{"formula": "Sr2GeO4", "sg": "P21/c", "xc": "r2SCAN+D3(BJ)", "computed widest gap in the density of states around EF [eV]": 4.471, "computed HOMO-LUMO energy gap ΔEHL [eV]": 4.471}
{"formula": "rhombohedral Al₇P₄As₃", "sg": "R3, No. 146", "xc": "vdW-DF2", "me* [mₑ]": 0.36}